Relaxed structures from a DFT study of these cases:
- an O vacancy with added NH near the interface of orthorhombic HfO2(100) on amorphous SiO2
- an O vacancy near the interface of orthorhombic HfO2(100) on amorphous SiO2

They can include metastable forms and reference structures, such as a clean host or a free molecule. Learned potentials proposed many of the starting structures, and made any amorphous part.

A periodic cell (HHf50NO173Si37, charge +4), relaxed in r2SCAN:
262
Lattice="11.2608 0 0 0.0512 11.2991 0 0 0 25.829" pbc="T T T"
O 9.667 7.969 0.01
O 11.171 10.233 0.046
O 6.702 1.103 0.144
O 2.869 6.008 0.112
O 4.923 7.668 0.238
O 9.265 1.939 0.333
O 0.356 6.777 0.337
O 7.243 8.854 0.273
O 2.476 10.946 0.344
O 4.844 4.182 0.414
Hf 2.369 1.847 0.992
Hf 9.067 4.113 0.983
Hf 1.103 4.989 1.051
Hf 11.268 8.597 1.204
Hf 3.595 9.364 1.159
Hf 6.81 10.713 1.242
Hf 5.868 2.808 1.342
Hf 4.623 5.909 1.303
Hf 10.416 0.62 1.434
Hf 8.191 7.39 1.411
O 4.209 1.61 1.788
O 8.754 10.71 1.751
O 10.87 3.707 1.867
O 6.561 6.19 1.868
O 1.882 8.441 1.874
O 7.654 3.332 2.431
O 5.329 10.063 2.409
O 0.942 1.089 2.458
O 2.008 3.381 2.457
O 3.134 5.569 2.592
O 8.854 5.596 2.588
O 9.889 7.914 2.552
O 6.456 1.036 2.717
O 4.165 7.873 2.672
O 10.999 10.196 2.68
O 5.268 4.044 3.013
O 0.704 6.135 2.95
O 7.483 8.616 3.017
O 3.024 10.67 2.996
O 9.764 1.623 3.126
Hf 4.61 0.531 3.616
Hf 0.243 2.841 3.637
Hf 7.031 5.106 3.648
Hf 2.422 7.307 3.628
Hf 9.235 9.67 3.71
Hf 7.915 1.819 4.017
Hf 3.413 4.069 3.998
Hf 10.251 6.298 4.024
Hf 5.645 8.562 3.985
Hf 1.262 10.842 3.984
O 3.481 1.972 4.463
O 10.297 4.232 4.532
O 5.797 6.504 4.484
O 1.25 8.756 4.497
O 8.049 11.059 4.531
O 0.508 1.286 5.032
O 5.039 10.326 5.038
O 7.262 3.565 5.054
O 2.743 5.806 5.087
O 9.523 8.087 5.053
O 1.663 3.543 5.222
O 8.428 5.815 5.212
O 6.129 1.306 5.296
O 3.914 8.057 5.263
O 10.672 10.347 5.253
O 4.643 4.25 5.718
O 0.176 6.523 5.73
O 6.905 8.797 5.718
O 2.462 11.048 5.718
O 9.119 2.025 5.765
Hf 2.297 1.803 6.268
Hf 9.068 4.081 6.285
Hf 4.555 6.322 6.267
Hf 0.065 8.608 6.257
Hf 6.816 10.87 6.271
Hf 10.319 0.636 6.599
Hf 5.835 2.885 6.644
Hf 1.351 5.116 6.64
Hf 8.086 7.4 6.585
Hf 3.639 9.647 6.62
O 6.397 6.206 7.113
O 4.109 1.741 7.209
O 10.892 3.965 7.178
O 1.895 8.55 7.157
O 8.632 10.789 7.163
O 0.832 1.135 7.595
O 9.859 7.937 7.637
O 7.609 3.435 7.705
O 3.133 5.647 7.666
O 5.409 10.207 7.704
O 8.764 5.669 7.834
O 10.989 10.171 7.816
O 6.497 1.161 7.928
O 1.985 3.38 7.922
O 4.255 7.947 7.863
O 0.762 6.255 8.347
O 9.742 1.741 8.431
O 5.243 3.955 8.42
O 7.497 8.506 8.364
O 3.074 10.794 8.373
Hf 9.175 9.707 8.847
Hf 4.724 0.658 8.931
Hf 0.184 2.889 8.929
Hf 6.929 5.205 8.886
Hf 2.477 7.398 8.857
Hf 1.216 10.819 9.11
Hf 10.179 6.413 9.178
Hf 7.898 1.918 9.304
Hf 3.423 4.036 9.319
Hf 5.68 8.66 9.274
O 5.679 6.596 9.687
O 1.254 8.756 9.738
O 10.348 4.38 9.872
O 8.173 11.186 9.924
O 3.536 1.96 9.995
O 0.612 1.243 10.121
O 2.731 5.812 10.231
O 9.577 8.149 10.233
O 10.643 10.372 10.343
O 7.277 3.697 10.374
O 8.393 5.947 10.376
O 5.007 10.433 10.366
O 3.851 8.175 10.539
O 6.158 1.439 10.57
O 1.617 3.513 10.601
O 6.937 8.931 10.975
O 2.235 10.872 11.025
O 9.095 2.182 11.128
O 4.638 4.3 11.053
O 0.126 6.648 11.052
Hf 4.458 6.365 11.431
Hf 0.06 8.726 11.415
Hf 2.17 1.583 11.49
Hf 8.994 4.249 11.486
Hf 6.807 10.952 11.641
Hf 10.005 0.455 11.683
Hf 1.178 5.186 11.804
Hf 8.173 7.508 11.806
Hf 3.659 9.759 11.95
Hf 5.914 3.028 12.047
O 6.37 6.298 12.145
O 10.808 3.915 12.471
O 0.306 1.438 12.644
N 1.956 8.589 12.603
O 8.5 11.04 12.586
O 2.906 5.866 12.784
H 2.393 7.697 12.819
O 9.806 8.179 12.824
O 3.505 0.709 12.871
O 10.975 10.255 12.944
O 8.775 5.77 12.957
O 6.129 1.241 13.069
O 5.297 10.287 13.134
O 1.906 3.192 13.236
O 7.466 3.766 13.183
O 4.613 7.677 13.156
Si 0.272 2.844 13.428
O 4.494 3.244 13.498
O 7.273 8.204 13.543
Si 6.081 7.152 13.577
O 2.333 9.466 13.732
Si 4.874 0.475 13.769
O 0.754 5.688 13.787
Si 10.217 9.243 13.997
Si 7.828 5.101 14.131
Si 2.225 5.957 14.338
Si 3.168 3.368 14.368
O 6.478 5.934 14.605
O 0.158 8.521 14.814
O 10.949 2.705 14.869
O 2.946 4.766 15.131
Si 1.706 8.716 15.132
O 9.127 9.626 15.113
O 2.467 7.304 15.183
O 4.786 0.631 15.381
O 2.833 2.208 15.437
O 8.723 4.945 15.451
O 0.353 0.316 15.916
Si 10.977 1.769 16.193
Si 4.091 1.765 16.368
O 9.438 7.353 16.404
O 4.987 3.129 16.483
O 1.842 9.572 16.478
O 9.436 1.542 16.606
Si 9.184 8.948 16.612
Si 9.385 5.766 16.699
O 10.79 5.039 17.045
Si 0.604 10.478 17.07
O 7.429 3.097 17.247
O 0.526 2.62 17.298
O 10.49 9.633 17.324
O 7.786 9.19 17.425
Si 5.971 3.602 17.692
Si 8.611 2.192 17.838
O 3.672 1.337 17.871
Si 11.033 3.814 18.101
O 6.028 5.181 18.08
O 8.575 5.575 18.067
O 1.026 11.228 18.434
O 7.949 1.006 18.7
O 9.658 3.13 18.66
Si 7.078 8.946 18.895
O 5.5 2.789 19.004
Si 7.268 5.818 18.951
O 7.266 7.39 19.245
O 5.471 9.131 19.185
Si 4.226 1.857 19.333
O 0.687 4.301 19.308
O 1.249 6.908 19.632
Si 8.46 0.114 19.944
O 10.052 0.056 19.877
O 7.852 9.941 19.91
Si 0.374 10.941 19.895
O 0.506 9.359 20.069
O 4.715 0.577 20.163
Si 1.161 5.44 20.312
O 3.243 2.673 20.357
O 7.413 5.068 20.366
O 3.067 8.735 20.365
Si 1.534 8.231 20.528
Si 4.672 8.82 20.582
O 2.642 5.147 20.866
O 1.054 0.444 21.084
O 5.067 4.32 21.223
O 8.081 0.875 21.295
O 5.199 7.456 21.301
Si 3.535 3.925 21.379
O 0.174 5.506 21.605
Si 4.708 0.209 21.741
Si 6.578 4.606 21.663
O 5.011 9.924 21.727
O 1.09 7.921 22.067
O 7.259 3.268 22.23
O 3.298 0.532 22.429
Si 7.294 1.674 22.412
Si 1.704 0.661 22.526
O 5.807 1.06 22.559
O 6.501 5.773 22.797
Si 0.442 6.601 22.763
Si 5.484 7.033 22.836
O 3.281 3.728 22.986
O 1.352 2.11 23.181
O 4.086 6.707 23.591
O 10.355 6.75 23.644
O 1.253 10.868 23.637
O 6.172 8.217 23.731
O 8.137 1.44 23.785
O 1.595 6.174 23.808
Si 2.457 2.898 24.091
Si 2.811 6.92 24.566
O 3.356 1.87 24.98
Si 10.161 6.429 25.22
O 2.617 8.424 25.171
Si 5.865 8.682 25.224
Si 1.142 11.074 25.216
Si 7.907 1.951 25.262
O 1.826 3.595 25.49
O 10.662 4.794 25.54
O 7.401 3.446 25.64
O 5.19 10.109 25.627
O 0.592 1.242 25.756
O 8.628 5.884 25.809

A periodic cell (HHf50NO173Si37, charge +4), relaxed in r2SCAN:
262
Lattice="11.2608 0 0 0.0512 11.2991 0 0 0 25.829" pbc="T T T"
O 11.132 10.257 0.009
O 6.672 1.106 0.124
O 2.835 6.034 0.169
O 4.902 7.669 0.226
O 9.235 1.927 0.316
O 0.281 6.764 0.333
O 7.199 8.856 0.28
O 4.811 4.139 0.43
O 2.415 10.925 0.381
Hf 1.052 4.942 0.843
Hf 2.399 1.845 0.903
Hf 9.049 4.128 0.913
Hf 3.509 9.288 1.029
Hf 11.218 8.599 1.143
Hf 4.589 5.885 1.248
Hf 6.769 10.71 1.213
Hf 5.864 2.796 1.328
Hf 10.412 0.621 1.394
Hf 8.17 7.399 1.384
O 8.726 10.701 1.747
O 4.205 1.602 1.79
O 10.843 3.717 1.823
O 6.518 6.193 1.875
O 1.813 8.437 1.892
O 0.923 1.111 2.443
O 7.654 3.345 2.411
O 2.008 3.418 2.417
O 5.322 10.083 2.417
O 9.872 7.923 2.538
O 8.835 5.605 2.577
O 6.461 1.038 2.703
O 3.244 5.601 2.679
O 4.119 7.929 2.674
O 10.986 10.201 2.661
O 0.71 6.128 2.975
O 7.458 8.601 3.038
O 3.001 10.696 3.049
O 9.753 1.628 3.112
O 5.279 3.968 3.061
Hf 4.582 0.53 3.567
Hf 0.249 2.856 3.554
Hf 7 5.111 3.601
Hf 2.367 7.307 3.567
Hf 9.202 9.683 3.657
Hf 1.244 10.853 3.946
Hf 7.906 1.83 3.96
Hf 3.395 4.065 3.967
Hf 10.24 6.301 3.97
Hf 5.599 8.578 3.95
O 3.447 1.96 4.473
O 10.277 4.233 4.51
O 5.779 6.505 4.51
O 1.247 8.761 4.541
O 8.027 11.069 4.521
O 0.494 1.304 5.022
O 9.505 8.097 5.039
O 5.007 10.339 5.048
O 7.255 3.574 5.051
O 2.709 5.824 5.118
O 1.641 3.558 5.213
O 8.396 5.829 5.214
O 10.632 10.359 5.233
O 6.105 1.325 5.28
O 3.929 8.062 5.343
O 4.616 4.259 5.734
O 6.885 8.823 5.725
O 9.097 2.034 5.755
O 0.119 6.524 5.758
O 2.414 11.042 5.764
Hf 2.284 1.803 6.221
Hf 9.06 4.081 6.212
Hf 4.541 6.3 6.232
Hf 11.287 8.622 6.209
Hf 6.789 10.885 6.214
Hf 10.314 0.649 6.537
Hf 8.047 7.422 6.532
Hf 5.841 2.893 6.596
Hf 1.329 5.128 6.591
Hf 3.616 9.657 6.622
O 8.611 10.817 7.132
O 4.088 1.785 7.21
O 10.866 3.969 7.158
O 6.355 6.259 7.165
O 1.845 8.559 7.213
O 0.805 1.157 7.603
O 9.793 7.969 7.632
O 7.605 3.464 7.709
O 3.097 5.674 7.702
O 5.388 10.234 7.702
O 8.73 5.691 7.836
O 10.978 10.172 7.8
O 6.481 1.21 7.909
O 1.952 3.401 7.915
O 4.191 8.014 8.047
O 9.723 1.741 8.419
O 5.251 4.004 8.416
O 0.704 6.277 8.385
O 7.453 8.55 8.403
O 3.045 10.82 8.401
Hf 2.374 7.415 8.834
Hf 9.103 9.771 8.789
Hf 4.723 0.671 8.883
Hf 0.135 2.912 8.876
Hf 6.939 5.213 8.864
Hf 10.086 6.452 9.117
Hf 1.176 10.873 9.065
Hf 3.418 4.031 9.23
Hf 7.883 1.949 9.269
Hf 5.67 8.736 9.321
O 10.32 4.424 9.802
O 5.767 6.645 9.791
O 8.014 11.189 9.836
O 3.537 1.977 9.936
O 1.236 8.754 9.876
O 0.609 1.298 10.134
O 9.552 8.194 10.24
O 2.752 5.836 10.284
O 10.552 10.518 10.278
O 7.322 3.743 10.404
O 8.357 6.014 10.449
O 5.021 10.496 10.361
O 6.17 1.521 10.607
O 1.675 3.548 10.612
O 3.926 8.199 10.894
O 4.659 4.268 11.023
O 2.168 10.905 11.035
O 9.202 2.257 11.061
O 6.914 8.953 11.107
O 11.261 6.444 11.167
Hf 11.103 8.848 11.336
Hf 2.226 1.604 11.432
Hf 9.099 4.303 11.447
Hf 4.547 6.281 11.352
Hf 6.823 11.014 11.625
Hf 10.132 0.611 11.689
Hf 1.511 5.149 11.879
Hf 8.031 7.529 11.972
Hf 3.588 9.866 12.018
Hf 6.019 3.053 12.073
N 0.826 7.125 12.246
O 10.94 4.046 12.537
O 6.174 6.317 12.511
O 8.564 11.179 12.491
O 0.474 1.563 12.691
O 3.531 0.784 12.846
O 9.699 8.307 12.847
O 10.997 10.328 12.872
O 8.88 5.78 12.996
O 3.161 6.036 12.956
O 6.146 1.262 13.098
O 5.283 10.302 13.127
O 7.726 3.665 13.177
O 1.962 3.556 13.364
O 0.475 6.414 13.411
Si 0.384 2.956 13.492
O 4.577 3.348 13.487
H 10.756 6.456 13.528
O 2.577 9.302 13.617
Si 4.878 0.495 13.778
O 7.29 8.037 13.82
Si 10.237 9.372 13.997
Si 6.262 6.869 14.102
Si 8.171 4.904 14.211
Si 3.315 3.557 14.44
Si 3.384 6.395 14.576
O 4.793 7.185 14.64
O 0.236 8.684 14.702
O 11.044 2.768 14.911
O 6.852 5.577 14.87
Si 1.818 8.814 14.984
O 9.165 9.7 15.132
O 3.309 4.942 15.248
O 2.315 7.313 15.29
O 4.737 0.659 15.373
O 2.872 2.36 15.416
O 9.231 4.855 15.409
O 0.386 0.373 15.912
Si 11.03 1.819 16.238
O 9.572 7.356 16.326
O 1.936 9.677 16.342
Si 4.091 1.818 16.368
O 5.05 3.135 16.461
O 9.48 1.611 16.604
Si 9.271 8.945 16.611
Si 9.57 5.786 16.741
Si 0.698 10.495 17.025
O 7.48 3.143 17.226
O 0.578 2.652 17.349
O 10.955 5.143 17.266
O 10.598 9.618 17.275
O 7.875 9.138 17.427
Si 6.015 3.615 17.694
O 3.64 1.398 17.849
Si 8.651 2.238 17.849
O 8.555 5.587 17.94
O 6.046 5.189 18.101
Si 11.114 3.822 18.219
O 1.11 11.199 18.412
O 7.98 1.045 18.686
O 9.693 3.168 18.684
Si 7.324 5.818 18.939
Si 7.13 8.916 18.898
O 5.542 2.754 18.967
O 5.511 9.047 19.151
Si 4.247 1.856 19.319
O 7.367 7.378 19.283
O 0.761 4.2 19.462
O 1.29 6.844 19.675
O 10.089 0.021 19.761
Si 8.505 0.125 19.912
O 7.855 9.972 19.882
Si 0.413 10.901 19.858
O 0.531 9.317 20.032
O 4.717 0.533 20.081
O 7.496 5.038 20.336
O 3.089 8.716 20.335
O 3.299 2.674 20.361
Si 1.211 5.402 20.414
Si 1.561 8.2 20.531
Si 4.697 8.767 20.556
O 2.686 5.128 20.98
O 1.043 0.418 21.06
O 5.134 4.318 21.15
O 8.182 0.886 21.276
O 5.175 7.407 21.305
Si 3.62 3.904 21.408
Si 6.633 4.605 21.635
Si 4.731 0.169 21.665
O 0.19 5.503 21.67
O 5.081 9.893 21.661
O 1.115 7.922 22.075
O 7.303 3.261 22.209
O 3.316 0.45 22.347
O 5.836 1.051 22.445
Si 7.327 1.664 22.367
Si 1.734 0.654 22.486
O 6.511 5.756 22.781
Si 0.444 6.628 22.804
Si 5.461 6.993 22.845
O 3.455 3.655 23.011
O 1.434 2.133 23.088
O 4.081 6.673 23.637
O 10.337 6.804 23.647
O 1.255 10.894 23.617
O 6.16 8.194 23.721
O 8.115 1.407 23.769
O 1.574 6.196 23.872
Si 2.548 2.837 24.065
Si 2.804 6.947 24.617
O 3.327 1.735 24.947
O 2.617 8.476 25.14
Si 7.883 1.939 25.235
Si 10.102 6.453 25.216
Si 5.843 8.682 25.202
Si 1.129 11.086 25.192
O 1.872 3.573 25.423
O 10.592 4.783 25.45
O 7.384 3.439 25.606
O 5.169 10.11 25.6
O 0.572 1.253 25.738
O 8.566 5.907 25.798
O 9.603 8.003 25.82

A periodic cell (HHf50NO173Si37, charge +4), relaxed in r2SCAN:
262
Lattice="11.2608 0 0 0.0512 11.2991 0 0 0 25.829" pbc="T T T"
O 9.612 7.994 -0.002
O 11.131 10.259 0.039
O 6.686 1.102 0.122
O 2.829 6.044 0.122
O 4.899 7.692 0.219
O 9.249 1.903 0.278
O 0.301 6.768 0.305
O 7.21 8.86 0.295
O 4.829 4.141 0.421
O 2.424 10.941 0.385
Hf 2.412 1.849 0.91
Hf 9.063 4.111 0.903
Hf 1.065 4.956 0.871
Hf 3.525 9.313 1.05
Hf 11.237 8.588 1.148
Hf 4.592 5.899 1.211
Hf 6.792 10.717 1.223
Hf 5.879 2.794 1.319
Hf 10.419 0.623 1.406
Hf 8.182 7.391 1.387
O 4.225 1.597 1.787
O 10.856 3.701 1.821
O 8.743 10.702 1.761
O 6.521 6.19 1.864
O 1.833 8.435 1.893
O 0.942 1.103 2.45
O 7.673 3.335 2.398
O 2.024 3.412 2.423
O 5.343 10.077 2.417
O 9.893 7.914 2.54
O 3.254 5.591 2.64
O 8.848 5.598 2.574
O 6.481 1.034 2.71
O 4.143 7.923 2.666
O 11.002 10.197 2.671
O 0.729 6.117 2.949
O 7.487 8.595 3.042
O 3.025 10.687 3.036
O 9.77 1.63 3.114
O 5.305 3.952 3.059
Hf 4.605 0.526 3.57
Hf 0.272 2.851 3.556
Hf 7.017 5.106 3.591
Hf 2.399 7.303 3.564
Hf 9.231 9.672 3.666
Hf 5.627 8.571 3.945
Hf 1.266 10.848 3.946
Hf 7.927 1.828 3.966
Hf 3.425 4.065 3.956
Hf 10.263 6.293 3.965
O 3.476 1.96 4.468
O 10.308 4.23 4.51
O 5.806 6.502 4.494
O 1.275 8.758 4.53
O 8.07 11.068 4.532
O 0.518 1.3 5.023
O 7.289 3.573 5.044
O 9.541 8.09 5.043
O 5.048 10.333 5.04
O 2.748 5.815 5.091
O 1.667 3.556 5.203
O 8.434 5.824 5.21
O 10.667 10.352 5.249
O 6.143 1.316 5.291
O 3.948 8.06 5.309
O 4.655 4.256 5.719
O 0.164 6.523 5.733
O 6.923 8.809 5.729
O 2.452 11.045 5.748
O 9.129 2.031 5.76
Hf 2.298 1.806 6.211
Hf 9.098 4.083 6.218
Hf 4.581 6.306 6.225
Hf 0.067 8.612 6.211
Hf 6.844 10.87 6.221
Hf 8.106 7.41 6.54
Hf 10.336 0.643 6.552
Hf 5.881 2.902 6.584
Hf 1.363 5.13 6.579
Hf 3.653 9.654 6.594
O 6.41 6.237 7.14
O 4.12 1.788 7.195
O 10.9 3.976 7.164
O 1.89 8.561 7.193
O 8.649 10.805 7.174
O 0.836 1.15 7.599
O 9.857 7.954 7.644
O 7.647 3.45 7.7
O 3.134 5.66 7.658
O 5.422 10.23 7.685
O 8.787 5.687 7.849
O 11.017 10.169 7.818
O 6.528 1.193 7.918
O 1.984 3.386 7.894
O 4.255 7.977 7.96
O 9.761 1.746 8.432
O 5.287 3.991 8.399
O 0.753 6.279 8.363
O 7.522 8.542 8.393
O 3.089 10.811 8.39
Hf 4.743 0.699 8.837
Hf 7.002 5.193 8.845
Hf 2.432 7.419 8.815
Hf 9.202 9.721 8.823
Hf 0.173 2.924 8.885
Hf 1.214 10.875 9.076
Hf 3.442 4.025 9.2
Hf 10.165 6.436 9.179
Hf 5.729 8.696 9.247
Hf 7.929 1.933 9.276
O 5.824 6.634 9.726
O 10.338 4.404 9.846
O 3.553 1.977 9.938
O 1.345 8.785 9.873
O 8.177 11.19 9.927
O 0.62 1.303 10.129
O 2.786 5.809 10.191
O 9.614 8.163 10.255
O 5.086 10.493 10.3
O 7.346 3.71 10.387
O 10.674 10.399 10.351
O 8.379 5.99 10.466
O 6.211 1.466 10.59
O 1.651 3.591 10.592
O 3.973 8.193 10.712
O 4.686 4.235 10.996
O 2.23 10.976 10.991
O 9.196 2.211 11.121
O 0.183 6.641 11.118
O 6.925 8.934 11.084
Hf 4.564 6.244 11.253
Hf 2.215 1.695 11.434
Hf 11.244 8.696 11.396
Hf 9.08 4.277 11.48
Hf 6.896 10.97 11.627
Hf 10.102 0.517 11.683
Hf 3.729 9.933 11.737
Hf 1.393 5.29 11.821
Hf 6.026 2.994 12.045
Hf 8.003 7.477 12.009
O 10.954 4.107 12.529
O 6.139 6.258 12.451
O 8.589 11.074 12.579
O 0.388 1.532 12.654
O 3.076 6.233 12.701
O 3.511 0.718 12.829
O 9.699 8.223 12.846
N 1.995 8.983 12.869
O 8.774 5.733 13.003
O 11.025 10.234 12.971
O 6.146 1.172 13.074
O 5.229 10.23 13.101
O 2.029 3.35 13.192
O 7.665 3.618 13.196
Si 0.401 2.954 13.405
O 4.597 3.233 13.448
Si 4.857 0.438 13.757
O 7.136 7.979 13.808
O 1.213 5.938 13.87
Si 6.051 6.827 14.046
O 2.372 9.314 14.019
Si 10.159 9.271 14.009
Si 8.032 4.899 14.218
Si 3.3 3.461 14.341
Si 3.006 6.341 14.411
O 4.53 7.119 14.432
H 0.51 5.806 14.517
O 6.678 5.55 14.834
O 0.068 8.48 14.841
O 11.145 2.845 14.863
O 3.269 4.885 15.048
O 9.039 9.644 15.082
O 4.712 0.604 15.359
O 2.874 2.322 15.396
O 9.062 4.868 15.449
Si 1.497 8.615 15.504
O 2.384 7.324 15.588
O 0.343 0.384 15.928
Si 11.08 1.9 16.179
Si 4.077 1.776 16.361
O 9.375 7.374 16.424
O 9.517 1.746 16.498
O 5.06 3.067 16.487
Si 9.003 8.961 16.59
Si 9.437 5.786 16.771
O 1.557 9.584 16.751
O 10.885 5.194 17.205
Si 0.332 10.613 17.173
O 0.634 2.751 17.272
O 7.476 3.052 17.327
O 7.572 9.164 17.326
O 10.228 9.749 17.329
Si 6.003 3.526 17.742
O 3.595 1.361 17.845
Si 8.736 2.21 17.838
O 8.522 5.508 18.031
O 6.005 5.097 18.144
Si 11.132 3.878 18.163
O 0.504 0.201 18.489
O 8.277 0.884 18.608
O 9.762 3.153 18.673
Si 6.937 8.903 18.835
O 5.522 2.651 19.004
Si 7.253 5.787 18.969
O 7.233 7.368 19.173
O 5.341 9.035 19.155
Si 4.18 1.818 19.334
O 0.782 4.277 19.394
O 1.303 6.887 19.659
O 0.673 9.399 19.814
O 7.683 9.934 19.819
Si 8.405 0.035 19.975
Si 0.256 10.934 19.994
O 4.598 0.496 20.126
O 9.974 11.029 20.347
O 3.257 2.686 20.359
O 7.457 5.097 20.405
Si 1.21 5.444 20.393
Si 1.52 8.245 20.519
O 3.063 8.711 20.521
Si 4.668 8.778 20.63
O 2.674 5.153 20.974
O 1.016 0.453 21.095
O 7.838 0.948 21.147
O 5.108 4.324 21.149
O 5.221 7.423 21.326
Si 3.591 3.917 21.405
O 0.173 5.541 21.634
Si 4.665 0.17 21.719
Si 6.586 4.63 21.684
O 5.109 9.913 21.708
O 0.874 8.035 21.998
O 7.247 3.292 22.274
O 3.248 0.385 22.405
Si 7.192 1.695 22.384
Si 1.684 0.66 22.535
O 5.687 1.129 22.524
O 6.466 5.755 22.848
Si 0.367 6.687 22.763
Si 5.461 7.023 22.876
O 3.421 3.676 23.008
O 1.413 2.144 23.124
O 4.064 6.74 23.633
O 10.277 6.777 23.638
O 1.182 10.894 23.641
O 8.065 1.377 23.727
O 6.183 8.216 23.736
O 1.558 6.328 23.787
Si 2.541 2.853 24.082
Si 2.778 7.004 24.604
O 3.335 1.752 24.949
Si 7.891 1.923 25.207
Si 10.103 6.444 25.218
O 2.605 8.522 25.155
Si 5.855 8.704 25.214
Si 1.122 11.087 25.218
O 1.877 3.586 25.442
O 10.609 4.784 25.46
O 7.404 3.426 25.584
O 5.184 10.131 25.609
O 0.578 1.26 25.755
O 8.572 5.895 25.802
